Simulation summary

| Formula | Symmetry | Case | Functional | Result |
|---|---|---|---|---|
| tetragonal AlY4Si3 | I4/mcm | - | r2SCAN meta-GGA | formation energy -0.73 eV/atom |
| orthorhombic ZnMgSiO4 | Imma | ion: Mn2+, site: Mg | r2SCAN+U, scaled to measurement | r2SCAN+U-derived photon energy of Mn(II) emission 1.69 eV |